Relaxed structures from a DFT study of Au on Ge's site at the 90° Shockley partial in Ge (Fd-3m)

They can include metastable forms and reference structures, such as a clean host or a free molecule. Learned potentials proposed many of the starting structures, and made any amorphous part.

The defect in the dipole's cell (AuGe575), relaxed in r2SCAN:
576
Lattice="19.6782 -19.7375 0.0104 21.9969 19.7375 -0.0297 0 0 16.0607" pbc="T T T"
Ge 20.51 -16.855 0.009
Ge 22.792 -16.017 0.009
Ge 22.694 -13.557 0.005
Ge 24.974 -12.689 0.005
Ge 18.015 -10.278 0.002
Ge 24.948 -10.244 0.003
Ge 20.338 -9.454 0.003
Ge 20.372 -6.99 0.007
Ge 27.273 -6.981 0
Ge 8.613 -6.153 0.001
Ge 15.723 -6.174 -0.002
Ge 22.696 -6.163 0.005
Ge 29.58 -6.175 0.024
Ge 36.342 -3.809 -0.004
Ge 15.83 -3.7 0.002
Ge 22.803 -3.701 0.01
Ge 29.621 -3.726 0.035
Ge 3.834 -2.877 0.018
Ge 18.202 -2.885 0.003
Ge 25.132 -2.873 0.004
Ge 18.518 -0.43 0.012
Ge 1.135 0.414 0.03
Ge 20.851 0.414 -0.006
Ge 28.105 2.826 0.006
Ge 7.674 2.919 -0.007
Ge 21.141 2.869 0.004
Ge 14.354 3.019 0.017
Ge 23.483 3.699 0.004
Ge 37.831 3.689 -0.019
Ge 16.655 3.765 0.005
Ge 30.619 5.983 -0.02
Ge 16.718 6.203 0.009
Ge 23.603 6.162 0
Ge 19.024 7.004 0
Ge 25.944 6.971 -0.003
Ge 25.979 9.441 -0.005
Ge 12.157 9.467 -0.01
Ge 19.047 9.452 0.004
Ge 14.458 10.263 0.025
Ge 21.352 10.278 -0.006
Ge 28.312 10.258 0.001
Ge 21.318 12.737 -0.007
Ge 28.289 12.736 -0.01
Ge 16.731 13.499 -0.009
Ge 23.623 13.563 -0.012
Ge 23.527 16.024 -0.014
Ge 18.913 16.828 -0.01
Ge 3.499 -0.413 0.079
Ge 7.953 0.449 0.069
Ge 14.435 12.699 0.062
Ge 31.934 -2.973 0.174
Ge 13.924 0.64 0.275
Ge 32.534 -0.648 0.759
Ge 11.603 0.648 1.304
Ge 34.839 -0.649 1.763
Ge 11.041 3.002 1.84
Ge 12.195 -6.099 1.935
Ge 12.233 -3.59 1.871
Ge 34.142 3.496 1.942
Ge 8.716 7.074 1.938
Ge 17.051 -16.859 2.01
Ge 19.345 -16.017 2.017
Ge 19.228 -13.56 2.008
Ge 26.124 -13.522 1.997
Ge 14.489 -12.816 1.999
Ge 21.533 -12.733 2.009
Ge 14.493 -10.317 1.998
Ge 21.499 -10.274 2.008
Ge 28.376 -10.241 1.985
Ge 9.834 -9.468 2.003
Ge 16.831 -9.475 2.012
Ge 30.69 -9.484 2.006
Ge 23.803 -9.437 2.012
Ge 30.684 -7.064 2.016
Ge 9.843 -6.95 1.999
Ge 16.87 -6.993 2.018
Ge 23.834 -6.984 2.013
Ge 19.215 -6.175 2.016
Ge 26.144 -6.163 2.008
Ge 5.036 -3.689 2.031
Ge 19.324 -3.706 2.023
Ge 26.239 -3.709 2.012
Ge 35.24 -3.038 2.025
Ge 21.672 -2.877 2.014
Ge 7.359 -2.83 2.039
Ge 14.676 -2.824 1.986
Ge 21.957 -0.421 2
Ge 28.816 -0.443 1.974
Ge 17.488 0.42 2.042
Ge 24.322 0.407 1.953
Ge 39.386 0.416 1.997
Ge 4.268 2.889 2.01
Ge 17.71 2.879 2.018
Ge 24.607 2.862 2.019
Ge 26.979 3.647 2.024
Ge 20.03 3.701 2.014
Ge 6.513 3.772 1.978
Ge 13.269 3.9 1.997
Ge 34.145 6.019 1.963
Ge 27.11 6.124 1.999
Ge 20.141 6.16 2.01
Ge 13.295 6.307 2.012
Ge 29.483 6.887 2.002
Ge 15.605 7.038 2.016
Ge 22.46 6.991 2.006
Ge 29.501 9.4 1.997
Ge 15.608 9.467 2.03
Ge 22.498 9.455 2.006
Ge 17.905 10.277 2.012
Ge 24.819 10.278 1.999
Ge 17.87 12.719 2.015
Ge 24.796 12.746 1.999
Ge 20.158 13.552 2.004
Ge 27.117 13.579 1.997
Ge 20.06 16.003 1.998
Ge 22.339 16.846 1.994
Ge 22.03 19.309 2.006
Ge 32.976 -6.277 2.111
Ge 28.551 -2.903 2.051
Ge 15.175 -0.39 2.085
Ge 4.675 0.436 2.084
Ge 31.65 2.771 2.054
Ge 32.965 -3.854 2.18
Ge 7.088 -0.357 2.194
Ge 31.109 0.363 2.442
Ge 11.741 -0.362 3.605
Ge 35.779 0.35 3.85
Ge 11.132 -2.773 3.905
Ge 38.188 -0.439 3.946
Ge 35.471 2.82 3.939
Ge 9.89 3.857 3.861
Ge 9.871 6.282 3.923
Ge 20.516 -16.85 4.025
Ge 22.796 -16.01 4.027
Ge 15.719 -13.592 4.004
Ge 22.688 -13.557 4.018
Ge 18.04 -12.757 4.013
Ge 24.977 -12.725 4.014
Ge 11.001 -10.323 4.011
Ge 18.016 -10.288 4.014
Ge 24.938 -10.279 4.015
Ge 20.338 -9.463 4.016
Ge 27.231 -9.459 4
Ge 13.329 -9.444 3.997
Ge 20.375 -6.999 4.018
Ge 27.235 -7.03 4.015
Ge 13.348 -6.937 3.979
Ge 29.546 -6.295 4.021
Ge 22.695 -6.165 4.018
Ge 8.685 -6.069 4.019
Ge 15.709 -6.139 4.023
Ge 29.573 -3.889 4.037
Ge 15.787 -3.656 4.034
Ge 22.803 -3.706 4.018
Ge 8.673 -3.544 4.016
Ge 3.805 -2.884 4.027
Ge 18.18 -2.868 4.032
Ge 25.125 -2.881 4.015
Ge 3.483 -0.42 4.035
Ge 25.351 -0.423 3.993
Ge 1.159 0.425 4.013
Ge 20.864 0.413 4.043
Ge 27.666 0.382 3.951
Ge 28.148 2.816 4.039
Ge 14.288 2.908 3.982
Ge 21.14 2.87 4.028
Ge 7.625 3.018 4.011
Ge 16.598 3.711 4.02
Ge 23.478 3.698 4.022
Ge 37.801 3.676 3.97
Ge 16.692 6.167 4.023
Ge 23.611 6.166 4.01
Ge 32.991 6.903 3.985
Ge 19.003 6.98 4.015
Ge 25.956 6.982 4.001
Ge 12.158 7.077 4.017
Ge 19.035 9.432 4.015
Ge 12.151 9.497 4.026
Ge 25.997 9.46 4.002
Ge 14.466 10.249 4.048
Ge 21.338 10.268 4.012
Ge 28.34 10.285 3.997
Ge 21.308 12.727 4.011
Ge 28.338 12.784 3.995
Ge 16.725 13.516 4.034
Ge 23.611 13.554 4.003
Ge 23.508 16.012 4
Ge 18.908 16.845 4.003
Ge 36.343 -3.783 4.058
Ge 18.495 -0.413 4.092
Ge 14.033 0.443 4.064
Ge 30.601 3.562 4.126
Ge 30.631 6.067 4.056
Ge 14.449 12.671 4.087
Ge 31.803 -2.991 4.198
Ge 8.053 0.629 4.296
Ge 31.232 -0.64 4.745
Ge 10.362 0.638 5.34
Ge 28.913 -0.633 5.774
Ge 39.361 0.408 5.947
Ge 10.921 2.982 5.869
Ge 17.012 -16.866 6.018
Ge 19.319 -16.031 6.027
Ge 19.22 -13.569 6.025
Ge 26.122 -13.506 6.037
Ge 14.546 -12.752 6.014
Ge 21.525 -12.743 6.027
Ge 14.522 -10.272 6.004
Ge 21.49 -10.284 6.027
Ge 28.384 -10.251 6.004
Ge 9.836 -9.455 6.023
Ge 16.855 -9.453 6.019
Ge 23.793 -9.455 6.022
Ge 30.684 -9.452 6.042
Ge 16.889 -6.982 6.02
Ge 23.816 -7.006 6.028
Ge 9.844 -6.949 6.025
Ge 19.23 -6.17 6.024
Ge 26.122 -6.198 6.023
Ge 12.191 -6.1 6.003
Ge 26.184 -3.761 6.03
Ge 5.019 -3.707 6.02
Ge 19.343 -3.707 6.027
Ge 12.221 -3.596 5.981
Ge 28.487 -3.012 6.02
Ge 21.69 -2.874 6.028
Ge 35.174 -2.921 6.035
Ge 7.325 -2.827 6.014
Ge 34.896 -0.452 5.967
Ge 21.987 -0.421 6.041
Ge 24.321 0.423 6.024
Ge 4.28 2.9 6.02
Ge 17.69 2.872 6.034
Ge 24.625 2.878 6.027
Ge 13.229 3.745 5.999
Ge 20.016 3.695 6.028
Ge 26.999 3.686 6.026
Ge 34.312 3.656 5.996
Ge 6.528 3.795 6.038
Ge 34.222 6.132 5.995
Ge 13.263 6.192 6.01
Ge 20.134 6.158 6.023
Ge 27.103 6.157 6.017
Ge 15.57 6.992 6.033
Ge 22.457 6.984 6.016
Ge 29.46 6.961 6.03
Ge 8.732 7.053 5.957
Ge 22.496 9.447 6.016
Ge 29.492 9.449 6.015
Ge 17.896 10.242 6.025
Ge 24.817 10.269 6.009
Ge 17.873 12.684 6.024
Ge 24.79 12.736 6.006
Ge 20.152 13.554 6.016
Ge 27.108 13.566 5.998
Ge 20.063 16.013 6.013
Ge 22.346 16.851 6.008
Ge 22.046 19.319 5.984
Ge 30.679 -7.03 6.054
Ge 32.979 -6.255 6.099
Ge 14.632 -2.82 6.067
Ge 6.81 -0.387 6.125
Ge 4.51 0.431 6.065
Ge 17.314 0.426 6.101
Ge 31.984 2.803 6.123
Ge 15.591 9.433 6.052
Ge 32.952 -3.832 6.161
Ge 14.89 -0.351 6.205
Ge 32.617 0.395 6.454
Ge 10.232 -0.392 7.618
Ge 10.855 -2.806 7.913
Ge 27.952 0.36 7.877
Ge 36.044 0.381 7.937
Ge 9.89 3.844 7.911
Ge 20.521 -16.855 8.028
Ge 22.8 -16.016 8.033
Ge 15.731 -13.57 8.03
Ge 22.695 -13.556 8.035
Ge 18.05 -12.74 8.035
Ge 24.975 -12.688 8.035
Ge 11.005 -10.306 8.034
Ge 18.019 -10.271 8.034
Ge 24.948 -10.243 8.034
Ge 13.342 -9.463 8.016
Ge 20.341 -9.45 8.035
Ge 27.25 -9.423 8.012
Ge 13.377 -6.974 7.995
Ge 20.376 -6.986 8.039
Ge 27.273 -6.981 8.032
Ge 15.73 -6.164 8.03
Ge 22.7 -6.159 8.037
Ge 8.615 -6.149 8.031
Ge 36.328 -3.799 8.014
Ge 8.533 -3.672 8.024
Ge 15.834 -3.693 8.033
Ge 22.81 -3.696 8.041
Ge 3.837 -2.878 8.047
Ge 18.206 -2.881 8.034
Ge 25.142 -2.868 8.035
Ge 18.522 -0.427 8.043
Ge 25.527 -0.422 7.972
Ge 38.347 -0.437 7.987
Ge 20.856 0.416 8.026
Ge 28.204 2.83 7.996
Ge 35.518 2.82 8.016
Ge 7.675 2.919 8.023
Ge 21.143 2.87 8.034
Ge 14.35 3.019 8.049
Ge 23.487 3.702 8.032
Ge 37.827 3.7 8.012
Ge 16.65 3.765 8.038
Ge 30.64 6.093 8.023
Ge 16.716 6.202 8.041
Ge 23.601 6.165 8.026
Ge 9.863 6.268 7.967
Ge 32.995 6.925 8.005
Ge 12.161 7.045 8.013
Ge 19.022 7.004 8.033
Ge 25.939 6.98 8.022
Ge 25.978 9.449 8.02
Ge 12.156 9.468 8.024
Ge 19.047 9.451 8.035
Ge 21.351 10.28 8.024
Ge 28.306 10.28 8.015
Ge 21.319 12.738 8.022
Ge 28.286 12.751 8.01
Ge 16.725 13.505 8.019
Ge 23.624 13.564 8.017
Ge 23.529 16.025 8.015
Ge 18.9 16.833 8.016
Ge 29.58 -6.175 8.056
Ge 29.617 -3.728 8.071
Ge 3.503 -0.414 8.109
Ge 1.141 0.414 8.059
Ge 7.954 0.448 8.099
Ge 30.623 3.591 8.061
Ge 14.457 10.264 8.06
Ge 14.432 12.699 8.098
Ge 31.926 -2.957 8.206
Ge 13.923 0.64 8.307
Ge 32.49 -0.611 8.75
Ge 11.603 0.648 9.336
Ge 34.809 -0.636 9.773
Ge 12.236 -3.584 9.903
Ge 11.039 3.001 9.872
Ge 17.084 -16.859 10.02
Ge 19.368 -16.015 10.033
Ge 19.235 -13.557 10.039
Ge 26.125 -13.52 10.028
Ge 14.499 -12.805 10.037
Ge 21.537 -12.729 10.04
Ge 14.499 -10.307 10.033
Ge 21.503 -10.27 10.04
Ge 28.378 -10.237 10.017
Ge 16.836 -9.468 10.044
Ge 30.69 -9.477 10.04
Ge 9.837 -9.445 10.044
Ge 23.807 -9.432 10.043
Ge 16.874 -6.987 10.05
Ge 23.838 -6.978 10.045
Ge 9.846 -6.935 10.035
Ge 19.219 -6.171 10.048
Ge 26.149 -6.155 10.04
Ge 12.198 -6.09 9.969
Ge 26.246 -3.7 10.047
Ge 35.229 -3.025 10.042
Ge 21.679 -2.873 10.045
Ge 14.678 -2.821 10.018
Ge 21.973 -0.417 10.028
Ge 28.823 -0.425 10.018
Ge 24.345 0.412 9.982
Ge 39.381 0.413 10.015
Ge 4.269 2.889 10.039
Ge 17.711 2.88 10.048
Ge 24.648 2.869 10.025
Ge 34.169 3.518 10.017
Ge 20.031 3.702 10.042
Ge 27.037 3.659 10.026
Ge 6.513 3.772 10.008
Ge 13.267 3.899 10.03
Ge 34.154 6.041 10.011
Ge 27.115 6.14 10.014
Ge 20.142 6.16 10.039
Ge 13.295 6.306 10.044
Ge 15.605 7.038 10.048
Ge 22.461 6.992 10.035
Ge 29.462 6.971 10.018
Ge 8.717 7.076 9.97
Ge 22.499 9.455 10.034
Ge 29.492 9.456 10.013
Ge 17.905 10.278 10.041
Ge 24.82 10.279 10.029
Ge 17.869 12.722 10.039
Ge 24.797 12.747 10.028
Ge 20.158 13.553 10.03
Ge 27.118 13.579 10.027
Ge 20.059 16.003 10.02
Ge 22.34 16.845 10.02
Ge 22.027 19.308 10.028
Ge 30.685 -7.055 10.052
Ge 32.972 -6.259 10.145
Ge 5.038 -3.689 10.061
Ge 19.33 -3.702 10.054
Ge 28.557 -2.886 10.086
Ge 7.361 -2.83 10.069
Ge 15.176 -0.388 10.117
Ge 4.677 0.435 10.115
Ge 17.489 0.421 10.072
Ge 15.609 9.466 10.061
Ge 32.954 -3.83 10.22
Ge 7.089 -0.357 10.224
Ge 31.679 2.822 10.173
Ge 31.107 0.406 10.484
Ge 11.74 -0.361 11.638
Ge 11.131 -2.771 11.938
Ge 35.786 0.329 11.871
Ge 35.575 2.8 11.94
Ge 9.887 3.857 11.893
Ge 15.726 -13.597 12.037
Ge 22.693 -13.553 12.049
Ge 18.045 -12.754 12.045
Ge 24.982 -12.717 12.045
Ge 11.005 -10.321 12.048
Ge 18.019 -10.287 12.046
Ge 24.946 -10.269 12.046
Ge 20.341 -9.459 12.047
Ge 13.329 -9.442 12.031
Ge 27.241 -9.442 12.032
Ge 20.378 -6.995 12.05
Ge 27.252 -7.007 12.047
Ge 13.35 -6.935 12.011
Ge 22.81 -3.7 12.05
Ge 25.133 -2.866 12.049
Ge 38.191 -0.45 11.967
Ge 25.375 -0.407 12.028
Ge 1.157 0.424 12.038
Ge 27.692 0.422 11.996
Ge 14.289 2.907 12.013
Ge 21.154 2.87 12.046
Ge 7.622 3.018 12.043
Ge 23.499 3.697 12.033
Ge 37.869 3.676 11.979
Ge 23.617 6.166 12.036
Ge 30.598 6.151 12.041
Ge 9.871 6.282 11.954
Ge 32.98 6.905 12.027
Ge 19.006 6.98 12.045
Ge 25.961 6.98 12.028
Ge 12.159 7.078 12.048
Ge 19.037 9.433 12.043
Ge 25.999 9.46 12.03
Ge 21.341 10.267 12.042
Ge 28.338 10.292 12.034
Ge 21.309 12.726 12.039
Ge 28.337 12.788 12.03
Ge 23.613 13.552 12.034
Ge 23.508 16.01 12.028
Ge 18.916 16.839 12.029
Ge 20.522 -16.849 12.052
Ge 22.8 -16.007 12.056
Ge 29.564 -6.255 12.056
Ge 22.698 -6.159 12.05
Ge 8.684 -6.065 12.055
Ge 15.71 -6.138 12.054
Ge 29.602 -3.835 12.078
Ge 36.346 -3.778 12.074
Ge 15.788 -3.655 12.065
Ge 8.672 -3.542 12.05
Ge 3.806 -2.887 12.058
Ge 18.181 -2.867 12.062
Ge 3.481 -0.422 12.063
Ge 18.499 -0.412 12.12
Ge 14.033 0.444 12.095
Ge 20.87 0.413 12.069
Ge 28.183 2.869 12.064
Ge 16.6 3.711 12.05
Ge 16.695 6.166 12.053
Ge 12.152 9.498 12.056
Ge 14.466 10.253 12.076
Ge 14.451 12.677 12.113
Ge 16.727 13.519 12.058
Ge 31.832 -2.909 12.245
Ge 30.599 3.701 12.205
Ge 8.052 0.629 12.328
Ge 31.3 -0.502 12.839
Ge 10.361 0.639 13.371
Ge 28.947 -0.575 13.83
Ge 10.921 2.982 13.9
Ge 34.317 3.472 13.928
Ge 17.03 -16.869 14.05
Ge 14.507 -12.807 14.04
Ge 14.504 -10.31 14.033
Ge 28.386 -10.248 14.034
Ge 16.841 -9.473 14.05
Ge 16.88 -6.996 14.05
Ge 12.189 -6.103 14.034
Ge 12.22 -3.598 14.012
Ge 7.322 -2.826 14.046
Ge 34.935 -0.487 14.011
Ge 39.361 0.403 13.973
Ge 13.23 3.745 14.029
Ge 34.178 6.002 14.011
Ge 13.264 6.192 14.039
Ge 27.102 6.155 14.048
Ge 22.463 6.98 14.046
Ge 8.732 7.055 13.987
Ge 22.499 9.444 14.047
Ge 24.821 10.264 14.042
Ge 24.791 12.732 14.038
Ge 20.155 13.551 14.046
Ge 27.109 13.559 14.037
Ge 20.066 16.008 14.042
Ge 22.348 16.85 14.037
Ge 22.046 19.318 14.011
Ge 19.331 -16.032 14.058
Ge 19.222 -13.57 14.056
Ge 26.123 -13.505 14.068
Ge 21.528 -12.741 14.058
Ge 21.493 -10.281 14.058
Ge 9.832 -9.462 14.056
Ge 23.798 -9.449 14.052
Ge 30.685 -9.448 14.07
Ge 9.842 -6.954 14.058
Ge 23.823 -6.998 14.058
Ge 30.684 -7.023 14.083
Ge 19.223 -6.177 14.055
Ge 26.13 -6.182 14.053
Ge 32.982 -6.247 14.123
Ge 5.018 -3.711 14.055
Ge 19.338 -3.712 14.056
Ge 26.2 -3.742 14.061
Ge 28.501 -2.965 14.054
Ge 21.686 -2.876 14.057
Ge 35.201 -2.943 14.072
Ge 14.631 -2.821 14.097
Ge 21.984 -0.422 14.069
Ge 4.505 0.432 14.096
Ge 17.316 0.426 14.129
Ge 24.317 0.424 14.052
Au 31.932 2.743 14.075
Ge 4.274 2.901 14.054
Ge 17.698 2.872 14.06
Ge 24.616 2.879 14.052
Ge 20.028 3.694 14.051
Ge 26.981 3.684 14.051
Ge 6.524 3.796 14.071
Ge 20.139 6.157 14.052
Ge 15.571 6.992 14.061
Ge 29.46 6.957 14.071
Ge 15.593 9.434 14.079
Ge 29.489 9.443 14.054
Ge 17.898 10.244 14.053
Ge 17.875 12.686 14.05
Ge 32.964 -3.819 14.187
Ge 6.807 -0.386 14.156
Ge 14.891 -0.351 14.234
Ge 32.754 0.46 14.615
Ge 10.23 -0.393 15.649
Ge 10.853 -2.808 15.943
Ge 27.91 0.365 15.919
Ge 9.89 3.845 15.941
Ge 13.328 -9.487 16.041
Ge 27.25 -9.423 16.041
Ge 13.37 -6.99 16.023
Ge 25.505 -0.43 16.007
Ge 38.372 -0.444 16.028
Ge 36.077 0.365 15.982
Ge 35.53 2.799 16.006
Ge 30.503 3.449 16.001
Ge 9.863 6.268 15.997
Ge 32.965 6.858 16.012
Ge 12.162 7.044 16.041
Ge 15.724 -13.584 16.055
Ge 18.043 -12.745 16.062
Ge 10.995 -10.353 16.053
Ge 8.531 -3.674 16.055
